Computed values

| formula | symmetry | system | functional | remark | formation energy [eV per atom] | observed |
|---|---|---|---|---|---|---|
| NaBBr4 | Cmcm | - | r2SCAN | - | -1.08 | - |
| Ag5Pt4Ni | Pmmm | - | MACE-MPA-0 (machine-learned potential) | - | 0.10 | - |
| Sr3Sn2GeF18 | R32 | - | r2SCAN+rVV10 | doubtful: it includes the strain energy of another functional's geometry | -3.36 | - |
| TaAu5 | P-62m | - | revTPSS | doubtful: it includes the strain energy of another functional's geometry | -0.03 | - |
| Pb2SnS3 | Amm2 | - | r2SCAN | - | -0.59 | - |
| MgTaPdAu | P4mm | - | LDA | doubtful: it includes the strain energy of another functional's geometry | -0.39 | - |
| Ag2CuAu9 | C2/m | - | PBEsol | - | -0.03 | - |
| Hf2TaB6 | P6/mmm | - | HSE06 | - | -0.99 | - |
| Ru4CoPtAl6 | P4/mmm | - | r2SCAN | - | -0.78 | - |
| K2AgAuS2 | P-6m2 | - | r2SCAN+D3(BJ)-ATM | - | -0.81 | - |
| Sr4TaVN2O6 | Amm2 | - | HSE06 | - | -2.52 | - |
| V2PdAgS4 | P312 | - | PBEsol | - | -0.79 | - |
| Au8InSn2 | C2/m | - | r2SCAN | - | -0.02 | - |
| TePCl | P3m1 | - | LDA | - | -0.30 | - |
| NbMoC2 | P-6 | - | OFR2 | doubtful: it includes the strain energy of another functional's geometry | -0.27 | - |
| Mn2Co3Zn | P-3m1 | - | PET-OMat-S (machine-learned potential) | - | -0.04 | - |
| Zr2TaSb | P4/mmm | - | HSE06 | doubtful: it includes the strain energy of another functional's geometry | -0.43 | - |
| WO3 | P-421m | - | PBEsol | - | -2.21 | WO3 (P21/c): formation enthalpy = -195.2 kcal/mol |
| ordered NaBa0.5Sr0.5BO3 | C2/m | C2/m order with 40% unlike pairs | r2SCAN | - | -2.78 | - |
| CuV2S6 | C2/m | - | rev-vdW-DF2 | - | -0.64 | - |
| IrCuC4 | Cmmm | - | vdW-DF | - | 1.95 | - |
| Fe4Co2PdNi | Amm2 | - | r2SCAN | doubtful: it relaxed to a cell whose proportions differ from the given one's by over 8% | -0.05 | - |
| Fe7Pd2 | P-3m1 | - | SOGGA11 | - | 0.03 | - |
| V3Se2Te4 | P-6m2 | - | HSE06 | doubtful: it includes the strain energy of another functional's geometry | -0.58 | - |
| ordered Mg0.25Cd0.5Hg0.25Te | P3m1 | P3m1 order with 10% unlike pairs | LDA | - | -0.38 | - |
| P2S3 | Pnma | - | r2SCAN+D3(BJ) | - | -0.10 | P2S3 (phase not stated): formation enthalpy = -80 kJ/mol, or -0.166 eV/atom |
| Rh2CuAl | P2/m | - | r2SCAN | - | -0.41 | - |
| CoPt3 | Pm-3m | - | RPA@PBEsol | doubtful: it includes the strain energy of another functional's geometry | -0.13 | - |
| TaTi3C2V2 | Pmm2 | - | MS0 | - | 0.19 | - |
| Mg4SnS3Te2 | R3m | - | optB88-vdW | doubtful: it includes the strain energy of another functional's geometry | -1.14 | - |
| Fe2S3N | Cc | - | PET-OMat-S (machine-learned potential) | - | -0.21 | - |
| Hf5PbSe8 | C2/m | - | r2SCAN+rVV10 | - | -1.17 | - |